At the rev-vdW-DF2//r²SCAN+rVV10 level, the reaction O-H* + (O)2AlMe* → (O)3Al* + CH4 (later ligand exchange; following O-H* + AlMe3 → O-AlMe2* + CH4 and then O-H* + O-AlMe2* → (O)2AlMe* + CH4; the grafted Al is bonded to two O and one OH of the surface) on hydroxylated α-Al2O3(0001) surface (15.3 bridging OH nm⁻²) (surface cell area 1.37 nm²) (remark: r2SCAN+rVV10 missed its lab check on barriers) shows a reaction barrier of 1.02 eV and an Eb,rev referenced to the adsorbed products of 1.09 eV.

According to HSE06-D3(BJ)//r²SCAN+rVV10 with a ωB97M-V cluster correction, the reaction O-BH2* + NH3 → O-BH(NH2)* + H2 (co-reactant's ligand exchange; following O-H* + BH3 → O-BH2* + H2; the grafted B is bonded to one O of the surface) on OH-terminated α-cristobalite SiO2(101) with 4.9 OH nm⁻² as single silanols (1.63 nm² surface cell) (remark: r2SCAN+rVV10 missed its lab check on barriers) has a ΔE‡ relative to the adsorbed reactants of 1.29 eV, an E(TS) − E(separated reactants) of -0.01 eV and a reverse activation barrier Ea,r with respect to the adsorbed products of 1.33 eV.

At the rev-vdW-DF2//r²SCAN+rVV10 level, the etch step *Zr + *OH + HF(g) + NH3(g) → *Zr-F + H2O(g) + NH3(g) (HF turning OH into H2O, with NH3 as the proton's relay) on hydroxylated monoclinic ZrO2(001) with 7.5 bridging OH per nm² (1.07 nm² supercell) (remark: not checked against measurements; a higher saddle may lie on the way; a lower path may exist; the saddle covers only a later part of the step) shows a reaction barrier relative to the initial structure of the pathway of 0.39 eV and a ΔE‡ measured from the separated reactants of -1.47 eV.

According to HSE06-D3(BJ)//r²SCAN+rVV10 with a CCSD(T) cluster correction, the reaction Ga(CH3)2* + H* → GaCH3* + CH4(g) (elimination from an adsorbed fragment; the group's CH3 leaves with the other site's H) at two bonded surface atoms (Ge-Ga(CH3)2 and Ge-H) on otherwise H-terminated Si(110) (1.25 nm² surface cell) (remark: not checked against measurements) has an energy barrier of 2.12 eV and a reverse activation barrier Ea,r with respect to the adsorbed products of 1.42 eV.

According to rev-vdW-DF2//r²SCAN+rVV10, the reaction MeOH → OMe* + H* (dissociative adsorption) on clean InP(110) (surface cell area 1.47 nm²) (remark: r2SCAN+rVV10 missed its lab check on barriers) has an activation energy with respect to the adsorbed reactant of 1.40 eV, an apparent barrier referenced to separated reactants of 0.53 eV and an activation energy of the reverse reaction of 0.90 eV.

At the ωB97M-V//r²SCAN+rVV10 level, the reaction H(g) + F* → HF(g) (abstraction by a radical) at a surface C atom on otherwise H-covered diamond(110) (a neighbouring C bears H, 1.07 nm² cell) (remark: r2SCAN+rVV10 missed its lab check on barriers) shows an activation energy with respect to the adsorbed reactant of 1.00 eV, an apparent barrier referenced to separated reactants of 1.02 eV, an Eb,rev referenced to the adsorbed products of 2.09 eV and an overall activation energy, largest rise from any state to a later one, with desorption included of 1.02 eV.

According to HSE06-D3(BJ)//r²SCAN+rVV10, the etch step (*N)(*O)2Si(NH2) + HF(g) → (*N)(*O)SiF(NH2) + *OH (HF breaking the Si-O back bond, with a neighbouring group of the surface as the proton's relay) on amorphous Si2N2O surface with 1.7 NH2/nm², 3.4 OH/nm² and 3.4 NH/nm² (reacting Si: initial d(Si-O) = 1.63, 1.64 Å, d(Si-N) = 1.71, 1.72 Å, 1.63 Å bond broken, 1.18 nm² supercell) (remark: r2SCAN+rVV10 missed its lab check on barriers; its edge-sharing tetrahedra may be unusually reactive; one patch of a glass that a learned potential made; one site of one small amorphous model; the surface is metastable, as it has a lower form) has a reaction barrier measured from the adsorbed initial state of 1.90 eV, a ΔE‡ measured from the separated reactants of 0.98 eV and a reverse barrier height of 1.19 eV.

At the r²SCAN+rVV10 level, the reaction PH3(g) → PH2* + H* (dissociative adsorption; PH2 goes to the In atom and H to the As atom) at two bonded surface atoms (bare In and bare As) on GaAs(110) clean surface (surface cell area 1.35 nm²) (remark: this method missed its lab check on barriers; the adsorbed state is at another site) shows an activation energy with respect to the adsorbed reactant of 1.53 eV.

At the RPBE//r²SCAN+rVV10 level, the ligand transfer F* + SOCl2 → Cl* + SOFCl, which hands Cl to a top Hf atom (originally bonded to 6 F) on amorphous HfF4 (a-HfF4) (surface unit cell of 1.39 nm²) (remark: r2SCAN+rVV10 missed its lab check on barriers; a lower path may exist; one site of one small amorphous model; the barrier may be largely the molecule's release from another site) shows a reaction barrier with respect to the adsorbed reactant of 1.19 eV, an energy of the TS referenced to the separated reactants of 1.11 eV, a reverse barrier height referenced to the adsorbed products of 0.24 eV and an overall energy barrier, desorption included (largest energy rise from any state to any later state) of 1.19 eV.

At the HSE06-D3(BJ)//r²SCAN+rVV10 level, the reaction SiH3CH3(g) → SiH2CH3* + H* (dissociative adsorption; SiH2CH3 goes to the Ge atom and H to the Sn atom) at the two atoms of one dimer (bare Ge and bare Sn) on otherwise H-covered Ge(001)-2×1 (2.56 nm² cell) (remark: r2SCAN+rVV10 missed its lab check on barriers) shows an activation energy with respect to the adsorbed reactant of 1.06 eV, an apparent barrier referenced to separated reactants of 0.43 eV, an activation energy of the reverse reaction of 1.96 eV and a ΔE‡_overall, largest rise from any state to a subsequent one of 1.06 eV.

At the HSE06-D3(BJ)//r²SCAN+rVV10 level, the reaction O-H* + Ga(NMe2)3 → O-Ga(NMe2)2* + HNMe2 (first ligand exchange) on (010)-oriented β-Ga2O3 with a hydroxylated surface, 5.8 terminal and 5.8 bridge-bonded OH per nm² (surface cell area 1.37 nm²) (remark: r2SCAN+rVV10 missed its lab check on barriers; a higher saddle may lie on the way; the saddle covers only a later part of the step) shows an Ea from the start of the path of 0.40 eV, an apparent barrier referenced to separated reactants of -1.52 eV and an overall activation energy, largest rise from any state to a later one, with desorption included of 0.40 eV.

At the rev-vdW-DF2//r²SCAN+rVV10 level, the reaction SiMe3(NHSiMe3) → SiMe3* + NHSiMe3* (dissociative adsorption) on bare Si(100)-p(2×2) with buckled dimers (1.18 nm² surface cell) (remark: r2SCAN+rVV10 missed its lab check on barriers) shows a ΔE‡ relative to the adsorbed reactants of 0.33 eV, an E(TS) − E(separated reactants) of -0.72 eV, an activation barrier for the reverse reaction of 1.72 eV and an effective activation barrier E_eff (maximum height of any state above any preceding state) of 0.33 eV.